{"compound": "TiTaAl2", "space_group": "Pmmm", "system": "neutral titanium vacancy (V_Ti), 32-atom supercell", "method": "DFT (PBEsol)", "average DOS within approximately ±0.4 eV of the Fermi level [states/eV per atom]": 0.664}
{"compound": "InGaSb2", "space_group": "Pmn21", "method": "DFT-LDA", "calculated band gap [eV]": 0.0, "experimental value": "Ga0.5In0.5Sb (alloy, F-43m): band gap 0.43 eV"}
{"compound": "SbFeSe3", "space_group": "R3", "method": "HSEsol", "calculated largest energy gap near the Fermi level [eV]": 1.064, "calculated E_gap (HOMO-LUMO) [eV]": 1.064, "largest local spin magnetic moment μ_spin [Bohr magnetons]": 3.641}
{"compound": "SrPd2As2", "space_group": "I4/mmm", "method": "DFT (PBEsol)", "unit-cell parameter a [Å]": 4.360, "c-axis lattice parameter [Å]": 10.22, "calculated density [g/cm^3]": 7.694, "⟨dNN⟩ [Å]": 2.690, "shortest interatomic distance d_min [Å]": 2.529, "experimental value": "a = 4.383, c = 10.179 Å"}
{"compound": "MoSi5C6", "space_group": "Cm", "system": "N substituting for C (site 6 of 6), 1 in 18", "method": "r2SCAN meta-GGA", "unit-cell parameter a [Å]": 10.35, "length of lattice vector b [Å]": 3.079, "c-axis lattice parameter [Å]": 8.998, "doped-site bond distance d_avg, averaged over the 4 nearest neighbours [Å]": 1.917, "ΔV_atom/V_atom [%]": -0.349}
{"compound": "SnReS4", "space_group": "P-6m2", "system": "neutral tin vacancy (V_Sn), 24-atom supercell", "method": "PBE+D3(BJ)", "average DOS within approximately ±0.4 eV of the Fermi level [states/eV per atom]": 0.554}
{"compound": "TiCo2Hg", "space_group": "Fm-3m", "system": "(110) surface, 8.6 Å film", "method": "r2SCAN meta-GGA", "calculated band gap [eV]": 0.0}
{"compound": "ordered Si0.5Sn0.5 (10-10)", "space_group": "P6_3mc", "system": "7.4 Å thick hydrogen-passivated film", "method": "HSE06@PBE", "calculated lowest direct band-gap energy E_dir [eV]": 1.615}
{"compound": "LiAg", "system": "(110) film, about 13 Å thick", "method": "r2SCAN meta-GGA", "WF [eV]": 3.5}
{"compound": "CuPt-type In0.5Al0.5P", "method": "DFT-LDA", "remark": "doubtful: it includes the strain energy of another functional's geometry", "E_f [eV atom⁻¹]": -0.4}
{"compound": "Hf5CP3N", "space_group": "Cm", "method": "r2SCAN meta-GGA", "average volume per atom [Å³/atom]": 16}
{"compound": "SrAg4Sb2", "space_group": "R-3m", "system": "bismuth atom occupying an antimony lattice site (Bi_Sb), substitution level 1/8", "method": "r2SCAN meta-GGA", "unit-cell parameter a [Å]": 4.761, "c-axis lattice parameter [Å]": 25.37, "doped-site bond distance d_avg, averaged over the 10 nearest neighbours [Å]": 3.144, "ΔV_atom/V_atom [%]": 0.586}
{"compound": "BiTeI", "space_group": "P3m1", "method": "revPBE+D3(BJ)", "average volume per atom [Å³/atom]": 36}
{"compound": "KLuF4 (11-20)", "space_group": "R-3m", "system": "7.7 Å thick film", "method": "optB88-vdW", "electron affinity [eV]": 1.6}
{"compound": "ordered In0.5Ga0.5Se", "space_group": "P-3m1", "system": "neutral gallium vacancy (V_Ga), 32-atom cell, chemical potentials of the pure elements", "method": "r²SCAN+D3(BJ)", "defect formation enthalpy ΔHf [eV]": 2.5}
{"compound": "NiPt7", "space_group": "Fmmm", "system": "near configuration", "method": "DFT (PBEsol)", "remark": "doubtful", "E(pair) − E(isolated defects) [eV]": 0.002}
{"compound": "Sc2ZnSiO6", "space_group": "P2_1/c", "system": "neutral silicon vacancy (V_Si), 40-atom cell, chemical potentials of the pure elements", "method": "DFT (PBEsol)", "defect formation enthalpy ΔHf [eV]": 13.1}
{"compound": "ScSbSeTe2", "space_group": "R3m", "system": "neutral antimony antisite on the tellurium site (Sb_Te) (next to 3 Sb), biaxially strained by -1% in the (0001) plane (ordered-cell indices), supercell of 35 atoms", "method": "DFT (PBEsol)", "average DOS within approximately ±0.4 eV of the Fermi level [states/eV per atom]": 0.114}
{"compound": "Sn2CdSeTe2", "space_group": "P3m1", "system": "P substituting for Se, 1 in 4", "method": "DFT (PBE)", "remark": "doubtful: it includes the strain energy of another functional's geometry", "substitution energy [eV]": 1.3}
{"compound": "Ba2ZrTiO6", "space_group": "Fm-3m", "method": "rigid-ion Morse (force field)", "frequency of the highest optical mode at Γ in the computed cell [cm-1]": 856.4}
{"compound": "TiGeO4", "space_group": "Pmn21", "system": "(100) surface, 5.8 Å film", "method": "DFT (PBE)", "remark": "doubtful: it includes the strain energy of another functional's geometry", "surface energy γ [J/m^2]": 0.9}
{"compound": "ordered Mg0.25Zn0.75S0.75Te0.25", "space_group": "Amm2", "method": "DFT (PBE)", "direction-averaged hole mass mh (harmonic mean) [m₀]": 0.290, "Voigt–Reuss–Hill shear modulus [GPa]": 25.60, "VRH Young's modulus [GPa]": 66.86, "frequency of the highest optical mode at Γ in the computed cell [cm-1]": 311.7, "formation energy referenced to the Amm2 phases of Zn4S3Te and Mg4S3Te [meV atom⁻¹]": -31.60, "isotropic Poisson ratio (VRH)": 0.306}
{"compound": "Co3IrSi4", "space_group": "R3", "method": "DFT (PBE)", "unit-cell parameter a [Å]": 6.414, "c-axis lattice parameter [Å]": 7.876}
{"compound": "WMo3S6Te2", "space_group": "Pm", "method": "SevenNet-l3i5+D3(BJ) (machine-learned potential)", "compression modulus [GPa]": 63}